- Ba2Au4In3Sb (space group P-4m2): hybrid DFT (HSE06) computed band-gap energy 0.0 eV
- ScZr2InC (space group P4/mmm): DFT (r2SCAN) volume per atom 19 A^3/atom
- Rb3Tl2InCl6 (space group C2/m): r2SCAN+rVV10 mean atoms-in-molecules (AIM) charge on Rb 0.85 e, mean atoms-in-molecules (AIM) charge on Tl 0.73 e, mean atoms-in-molecules (AIM) charge on In 0.78 e, mean atoms-in-molecules (AIM) charge on Cl -0.80 e
- AcPa2NpO8 (space group I-4m2): DFT (r2SCAN) splitting between the top valence band and the next same-spin band 0.06 eV
- TlFe3Te3 (space group P21/m): DFT (r2SCAN) d(log moment)/d(log volume) 0.20, bulk modulus B 29.5 GPa
- Mo4ZnGaC2 (space group P-6m2): DFT (r2SCAN) ratio of absorption cross-section to particle volume for a small sphere suspended in water at wavelengths of 400 to 700 nm 12 μm²/μm³, ratio of absorption cross-section to particle volume for a small sphere suspended in water at wavelengths of 700 to 1350 nm 4.5 μm²/μm³
- Cu3Bi (space group Pm-3m): DFT (r2SCAN) Cu 3d partial density of states at the Fermi level per eV per Cu atom 0.088, Bi 6s partial density of states at the Fermi level per eV per Bi atom 0.040, Bi 6p partial density of states at the Fermi level per eV per Bi atom 0.47
- Li2O2 (space group Immm): DFT (r2SCAN) nearest-neighbour O–O distance 1.51 Å, Li–O nearest-neighbor distance 2.00 Å
- CaLa7Mn8O24 (space group Pm-3m): r2SCAN+U magnetization M 0.8 Bohr magnetons per atom
- Rb2Rh(IO3)6 (space group R-3): DFT (r2SCAN) mean Bader basin volume V_Bader of Rb 24.6 Å^3, mean Bader basin volume V_Bader of Rh 10.8 Å^3, mean Bader basin volume V_Bader of I 16.6 Å^3, mean Bader basin volume V_Bader of O 15.1 Å^3
- LiPaI6 (space group C2): r2SCAN+rVV10 energy above the convex hull 0.0 meV/atom, E_coh per atom 3.28 eV per atom, D_calc 5.18 g/cm³, formation energy with SOC -1.131 eV per atom
- Ba2Pt3AgZn4 (space group P-4m2): DFT (r2SCAN) Ba 5p orbital occupancy per atom 6.0, EF-referenced center of mass of the occupied Ba 5p partial DOS -13.49 eV, Pt 5d orbital occupancy per atom 9.5, EF-referenced center of mass of the occupied Pt 5d partial DOS -2.92 eV, Ag 4d orbital occupancy per atom 9.9, EF-referenced center of mass of the occupied Ag 4d partial DOS -5.29 eV
- ordered Zr0.5Ti0.5IrAs (space group Pm), Mössbauer hyperfine parameters of 193Ir: DFT (r2SCAN) ⟨δ⟩ relative to Ir metal 0.42 mm/s
- ordered Rb0.5K0.5TlBr2 (space group P2/m): r2SCAN+rVV10 K–Br nearest-neighbor distance 3.30 Å, Tl–Br nearest-neighbor distance 3.30 Å, Rb–Br nearest-neighbor distance 3.36 Å
- C9H14CdN3NaO10 (space group P-1): DFT (r2SCAN) r2SCAN gap without SOC 5.18 eV
- CaAl3(BO3)4 (space group R32): DFT (r2SCAN) bulk modulus 183 GPa
- LaNb2O6Cl (space group Pnma): DFT (r2SCAN) computed band-gap energy 3.2 eV
- Ru(CO)3(BF4)2·3H2O (space group R-3): r2SCAN+rVV10 mean Bader basin volume V_Bader of Ru 12.3 Å^3, mean Bader basin volume V_Bader of H 1.6 Å^3, mean Bader basin volume V_Bader of B 1.0 Å^3, mean Bader basin volume V_Bader of C 8.6 Å^3, mean Bader basin volume V_Bader of O 16.6 Å^3, mean Bader basin volume V_Bader of F 14.6 Å^3
- Nb3Al3C (space group Fd-3m): DFT (r2SCAN) electronic DOS at the Fermi energy 0.39 per eV per atom
- Na2S2O7 (space group P-1): hybrid DFT (HSE06) computed band-gap energy 7.4 eV
- HfCoCuIn (space group F-43m): DFT (r2SCAN) (remark: metallic, and in good metals electrons carry most of the heat) B/G 1.90, compressional wave velocity 4.63 km s⁻¹, transverse sound velocity 2.57 km s⁻¹, Debye velocity 2.86 km s⁻¹, Debye temp. 340 K, minimum phonon thermal conductivity 0.86 W m⁻¹ K⁻¹
- Ho2Ni2Sn (space group P4/mbm), Mössbauer hyperfine parameters of 119Sn: DFT (r2SCAN) δ(Sn) relative to CaSnO3 or SnO2 1.73 mm/s, quadrupole splitting ΔEQ of Sn -0.85 mm/s, Vzz at the Sn nucleus 10.2 ×10²¹ V/m², asymmetry parameter of the electric field gradient at Sn 0.00
- Ag2OsBr6 (space group R-3): r2SCAN+rVV10 Os–Br nearest-neighbor distance 2.49 Å, Ag–Br nearest-neighbor distance 2.76 Å
- Mn3Fe3Te2O16 (space group P1): hybrid DFT (HSE06) computed band-gap energy 2.2 eV
- SrCu3Ga2 (space group P6/mmm): DFT (r2SCAN) mean atoms-in-molecules (AIM) charge on Sr 1.33 e, mean atoms-in-molecules (AIM) charge on Cu -0.38 e, mean atoms-in-molecules (AIM) charge on Ga -0.09 e
- Ta4C2PS (space group P-6m2): DFT (r2SCAN) Ta 5d orbital occupancy per atom 3.9, EF-referenced center of mass of the occupied Ta 5d partial DOS -4.49 eV, C 2p orbital occupancy per atom 3.3, EF-referenced center of mass of the occupied C 2p partial DOS -5.55 eV, P 3p orbital occupancy per atom 3.7, EF-referenced center of mass of the occupied P 3p partial DOS -4.65 eV
- Ta5CrRu4 (space group P4/mmm): DFT (r2SCAN) L* value 79, color coordinate a* -1, CIELAB b* 0.00, CIE 1976 a,b chroma 1
- ordered ScPd2Ge0.5Si0.5 (space group Amm2): DFT (r2SCAN) volume per atom 16 A^3/atom
- Cs2MgVCl6 (space group P-3m1): r2SCAN+U+rVV10 splitting between the top valence band and the next same-spin band 0.00 eV
- HfTaAlC (space group P-6m2): DFT (r2SCAN) imaginary dielectric function ε2 (interband only) at 0.5 eV 25, imaginary dielectric function ε2 (interband only) at 0.75 eV 24, imaginary dielectric function ε2 (interband only) at 1 eV 32, imaginary dielectric function ε2 (interband only) at 1.25 eV 31, imaginary dielectric function ε2 (interband only) at 1.5 eV 26, imaginary dielectric function ε2 (interband only) at 2 eV 15
- CsEr2Cu3S5 (space group Cmcm): DFT (r2SCAN) CBM effective mass 0.70 m_e
- BaAuZn2Sn (space group I4mm): DFT (r2SCAN) ratio of absorption cross-section to particle volume for a small sphere suspended in water at wavelengths of 400 to 700 nm 16 μm²/μm³, ratio of absorption cross-section to particle volume for a small sphere suspended in water at wavelengths of 700 to 1350 nm 5.4 μm²/μm³